DFT results

Crystal & Symmetry & Case & Method & Result \\
\hline
swedenborgite Be₄NaSbO₇ & - & - & r²SCAN & highest phonon frequency ω_max 1005 cm-1; highest LO phonon frequency at Γ 1005 cm-1; average phonon wavenumber 519 cm-1; θ_D (from mean phonon frequency) 995 K; maximum phonon gap width Δω_max 47 cm-1; ZPE 96.5 meV/atom \\
LiNbO3-type ZnSnO3 & R3c & electrons & HSE06 + SOC & S at carrier concentration 1e+18 cm⁻³ and T = 300 K -310 μV K⁻¹; S at carrier concentration 1e+19 cm⁻³ and T = 300 K -133 μV K⁻¹; S at carrier concentration 1e+20 cm⁻³ and T = 300 K -35 μV K⁻¹ \\
HoOCl & P4/nmm & - & r²SCAN & static k value 16 \\
BiCdSe2I & C2/m & - & r²SCAN+rVV10 & highest phonon frequency ω_max 198 cm-1; highest LO phonon frequency at Γ 198 cm-1; average phonon wavenumber 100 cm-1; θ_D (from mean phonon frequency) 192 K; maximum phonon gap width Δω_max 0 cm-1; ZPE 18.6 meV/atom \\